ScSiNO2 (Imma) was studied in SevenNet-l3i5 (machine-learned potential) (remark: without LO-TO splitting), where its maximum zone-center phonon frequency (no LO-TO splitting) equals 895 cm^-1.

ordered HfSnS2.5Se1.5 (P3m1) was studied in PET-OMat-S+D3(BJ) (machine-learned potential) (remark: without LO-TO splitting), where its maximum zone-center phonon frequency (no LO-TO splitting) equals 345 cm^-1.

Within PET-OMat-S (machine-learned potential), NaAc2RuSe6 (Fm-3m) (remark: not the ground state; without LO-TO splitting) is found to have a maximum zone-center phonon frequency (no LO-TO splitting) of 304 cm^-1.

CuScSeTe (R3m) was studied in PET-OMat-S (machine-learned potential) (remark: without LO-TO splitting), where its maximum zone-center phonon frequency (no LO-TO splitting) equals 249 cm^-1.

C26H26S2 (P-1) (at 4 GPa) was studied in rVV10 (remark: without LO-TO splitting), where its maximum zone-center phonon frequency (no LO-TO splitting) equals 3180 cm^-1.

Nb7Sn (I4/mmm) was studied in GGA-PBEsol (remark: without LO-TO splitting), where its maximum zone-center phonon frequency (no LO-TO splitting) equals 226 cm^-1.

YCoFeGe2 (I-4m2) was studied in MACE-MPA-0 (machine-learned potential) (remark: without LO-TO splitting), where its maximum zone-center phonon frequency (no LO-TO splitting) equals 276 cm^-1.

Sc4Pd3Zn (P4/mmm) was studied in MACE-MPA-0 (machine-learned potential) (remark: without LO-TO splitting), where its maximum zone-center phonon frequency (no LO-TO splitting) equals 201 cm^-1.

Sc3Ag2Hg (P4/mmm) was studied in HSE (remark: without LO-TO splitting), where its maximum zone-center phonon frequency (no LO-TO splitting) equals 219 cm^-1.

Within PET-MAD-S 1.6 (machine-learned potential), ordered PbZr0.5Ti0.5N2 (P4mm) (remark: without LO-TO splitting) is found to have a maximum zone-center phonon frequency (no LO-TO splitting) of 667 cm^-1.

Within PET-OMat-S (machine-learned potential), CaZr2Pt3 (P4/mmm) (remark: without LO-TO splitting) is found to have a maximum zone-center phonon frequency (no LO-TO splitting) of 201 cm^-1.

Cr2RhPt (Cmmm) was studied in MACE-MPA-0 (machine-learned potential) (remark: not the ground state; without LO-TO splitting), where its maximum zone-center phonon frequency (no LO-TO splitting) equals 228 cm^-1.

Pd4NiCuSn2 (Pmmm) was studied in r²SCAN (remark: without LO-TO splitting), where its maximum zone-center phonon frequency (no LO-TO splitting) equals 216 cm^-1.

Within MACE-MPA-0 (machine-learned potential), Pd6Co (C2/m) (remark: without LO-TO splitting) is found to have a maximum zone-center phonon frequency (no LO-TO splitting) of 196 cm^-1.

ErTi3N4 (P63/mmc) was studied in MACE-MPA-0 (machine-learned potential) (remark: without LO-TO splitting), where its maximum zone-center phonon frequency (no LO-TO splitting) equals 595 cm^-1.

Within SevenNet-0+D3(BJ) (machine-learned potential), C10Br8N2 (P21/c) (remark: without LO-TO splitting) is found to have a maximum zone-center phonon frequency (no LO-TO splitting) of 2069 cm^-1.

Zr5As4 (P63/mcm) was studied in PET-MAD-S 1.6 (machine-learned potential) (remark: without LO-TO splitting), where its maximum zone-center phonon frequency (no LO-TO splitting) equals 288 cm^-1.

Within GGA-PBEsol, NaBe4As3 (P4/mmm) (remark: without LO-TO splitting) is found to have a maximum zone-center phonon frequency (no LO-TO splitting) of 560 cm^-1.

Within HSE, TaMoCr2C2 (Pm) (remark: without LO-TO splitting) is found to have a maximum zone-center phonon frequency (no LO-TO splitting) of 774 cm^-1.

BaSrScRuO6 (F-43m) was studied in HSE (remark: not the ground state; without LO-TO splitting), where its maximum zone-center phonon frequency (no LO-TO splitting) equals 813 cm^-1.

Hf2MnTe4 (C2/m) was studied in SevenNet-l3i5 (machine-learned potential) (remark: without LO-TO splitting), where its maximum zone-center phonon frequency (no LO-TO splitting) equals 167 cm^-1.

Cd3Mg2STe4 (Cm) was studied in GGA-PBEsol (remark: without LO-TO splitting), where its maximum zone-center phonon frequency (no LO-TO splitting) equals 328 cm^-1.

TiTa15 (Pm-3m) was studied in PET-OMat-S (machine-learned potential) (remark: without LO-TO splitting), where its maximum zone-center phonon frequency (no LO-TO splitting) equals 181 cm^-1.

Within EAM (force field), Ta2W3Co4 (P-3m1) (remark: without LO-TO splitting) is found to have a maximum zone-center phonon frequency (no LO-TO splitting) of 231 cm^-1.

Y3CoTe (P21/m) was studied in GGA-PBEsol (remark: without LO-TO splitting), where its maximum zone-center phonon frequency (no LO-TO splitting) equals 209 cm^-1.

Within LDA, SrO4 (P2/m) (remark: without LO-TO splitting) is found to have a maximum zone-center phonon frequency (no LO-TO splitting) of 1367 cm^-1.

Within PET-OMat-S (machine-learned potential), Mo5CrN6 (C2/m) (remark: without LO-TO splitting) is found to have a maximum zone-center phonon frequency (no LO-TO splitting) of 605 cm^-1.

Within GGA-PBEsol, TiPdPb (F-43m) (remark: without LO-TO splitting) is found to have a maximum zone-center phonon frequency (no LO-TO splitting) of 203 cm^-1.

Within r2SCAN+D3(BJ), C4H12P10S8 (P-1) (at 1 GPa) (remark: without LO-TO splitting) is found to have a maximum zone-center phonon frequency (no LO-TO splitting) of 2714 cm^-1.

Within MACE-MPA-0 (machine-learned potential), Pb2GeO4 (lead orthogermanate) (I4/mmm) (remark: without LO-TO splitting) is found to have a maximum zone-center phonon frequency (no LO-TO splitting) of 523 cm^-1.

Within PET-OMat-S (machine-learned potential), Co5Si6 (Immm) (remark: without LO-TO splitting) is found to have a maximum zone-center phonon frequency (no LO-TO splitting) of 393 cm^-1.

Within PET-MAD-S 1.6 (machine-learned potential), RbMgAgTe2 (Cmme) (remark: without LO-TO splitting) is found to have a maximum zone-center phonon frequency (no LO-TO splitting) of 291 cm^-1.